First-principles data

crystal & space group & theory & mean electron mass [electron masses] \\
\hline
C$_6$F$_4$I$_2$ & P2$_1$/c & optB88-vdW & 0.73 \\
SrTiPb2O6 & F-43m & PBEsol & 0.37 \\